With r2SCAN+rVV10, we obtain for NH2 adsorbed on fluorinated α-Al2O3(0001), with 15.3 bridging F per nm² (coverage 0.73 per nm², intact) (remark: not checked against measurements) an adsorption energy, negative when adsorption is favourable of -0.14 eV. With RPA@PBEsol//r2SCAN+rVV10, we obtain for H₂O adsorbed on an amorphous SiO₂ surface carrying 4.1 F per nm² (undissociated, 0.69 molecules/nm²) (remark: not checked against measurements; one small patch, and a learned potential made the glass; the surface is metastable, as it has a lower form) an adsorption energy, negative when adsorption is favourable of -0.26 eV. With RPBE-D3//r2SCAN+rVV10, we obtain for aniline adsorbed on amorphous InGaZnO4 with 6.9 OH per nm² (undissociated, 0.86 molecules/nm²) (remark: not checked against measurements; one small patch, and a learned potential made the glass; the surface is metastable, as it has a lower form) an adsorption energy, negative when adsorption is favourable of -0.95 eV. Calculations on H₂O on the hydroxylated (001) facet of monoclinic-phase ZrO₂ bearing 7.5 bridging OH nm⁻² (undissociated, 0.93 molecules/nm²) with r2SCAN+rVV10 (remark: not checked against measurements) yield an adsorption energy, negative when adsorption is favourable of -0.94 eV. With ωB97M-V//r2SCAN+rVV10, we obtain for HF adsorbed on H-terminated Si(110), with one H on each top Si atom (undissociated, 0.80 molecules/nm²) (remark: not checked against measurements) an adsorption energy, negative when adsorption is favourable of -0.12 eV. With rev-vdW-DF2//r2SCAN+rVV10, we obtain for acetic acid adsorbed on a free monolayer of WS2 (undissociated, 0.72 molecules/nm²) (remark: not checked against measurements) an adsorption energy, negative when adsorption is favourable of -0.28 eV. Calculations on hexafluorobutadiene adsorbed on bare TiN(100) (undissociated, 0.86 molecules/nm²) with rev-vdW-DF2 (remark: the same calculation in r2SCAN+rVV10 missed its lab check; partly dissociated, with a bond stretched by over 18%; at best metastable, as a reacted form is lower in r2SCAN+rVV10) yield an adsorption energy, negative when adsorption is favourable of -1.99 eV. With RPA@PBEsol//r2SCAN+rVV10, we obtain for atomic N adsorbed on Ru(0001), with a quarter layer of O in hcp hollows (2×2) (coverage 0.99 per nm²) (remark: not checked against measurements) an adsorption energy, negative when adsorption is favourable of -4.92 eV. Calculations on HfBr4 adsorbed on Mo(110), with half a layer of O in threefold hollows (2×1) (coverage 0.89 per nm², intact) with vdW-DF2 (remark: not checked against measurements; partly dissociated, with a bond stretched by over 18%) yield an adsorption energy, negative when adsorption is favourable of -1.73 eV. With r2SCAN+rVV10, we obtain for clean alpha-phase MoO₃(010) substrate after PH₃ adsorption (undissociated, 0.77 molecules/nm²) (remark: not checked against measurements) an adsorption energy, negative when adsorption is favourable of -0.92 eV. Calculations on Ta(NMe2)5 adsorbed on amorphous HfO2 with 6.7 OH per nm² (undissociated, 0.84 molecules/nm²) with HSE06-D3//r2SCAN+rVV10 (remark: not checked against measurements; one small patch, and a learned potential made the glass; a bond of the surface opens) yield an adsorption energy, negative when adsorption is favourable of -1.76 eV. Calculations on NH₃ on a chlorinated rutile TiO₂(110) slab with 2.6 terminal and 2.6 bridging Cl per square nanometre (undissociated, 0.87 molecules/nm²) with ωB97M-V//r2SCAN+rVV10 (remark: not checked against measurements; depends on the slab's thickness) yield an adsorption energy, negative when adsorption is favourable of -1.65 eV. With rev-vdW-DF2//r2SCAN+rVV10, we obtain for PH₃ adsorbed on the clean β-Si₃N₄(0001) surface (undissociated, 0.67 molecules/nm²) (remark: not checked against measurements; the surface is metastable, as it has a lower form; at best metastable, as a reacted form is lower in r2SCAN+rVV10) an adsorption energy, negative when adsorption is favourable of -1.71 eV. With ωB97M-V//r2SCAN+rVV10, we obtain for F₂ on 4H-SiC(0001) terminated by one OH group per surface Si atom (undissociated, 1.02 molecules/nm²) (remark: not checked against measurements; an idealized termination; at best metastable, as a reacted form is lower in r2SCAN+rVV10) an adsorption energy, negative when adsorption is favourable of -0.06 eV. Calculations on ring fragment cyclo[CH(CH₂CH₃)CH₂CH₂CH₂CH₂] adsorbed on the Si-terminated NiSi₂(111) facet with optB88-vdW//rev-vdW-DF2 (remark: the same calculation in rev-vdW-DF2 missed its lab check) yield a surface binding energy of the adsorbate, E_b (negative if bound) of -0.67 eV and a formation energy with CH₄(g) and H₂(g) as reference states of 3.98 eV. Calculations on Al(CH3CH(CH2)CH3)2I adsorbed on Al-terminated Al3Ti(110) with RPBE//rev-vdW-DF2 (remark: the same calculation in rev-vdW-DF2 missed its lab check; some starts fell apart, so it may be short-lived) yield a surface binding energy of the adsorbate, E_b (negative if bound) of -0.03 eV and an energy of formation from Al(s), CH₄(g), HI(g) and H₂(g) of 5.31 eV. Calculations on MeOH adsorbed on bare Ge(100), with buckled dimers (p(2×2)) (coverage 0.78 per nm², intact) with RPBE-D3//r2SCAN+rVV10 (remark: the same calculation in r2SCAN+rVV10 missed its lab check) yield an adsorption energy, negative when adsorption is favourable of -0.54 eV. Calculations on TiCl₄ adsorption complex on hydroxylated wz-ZnO(101̄0) (3.0 terminal OH/nm², 3.0 bridging OH/nm², 3.0 H₂O/nm²) (undissociated, 0.75 molecules/nm²) with RPA@PBEsol//r2SCAN+rVV10 (remark: not checked against measurements; partly dissociated, with a bond stretched by over 18%; a bond of the surface opens) yield an adsorption energy, negative when adsorption is favourable of -1.76 eV.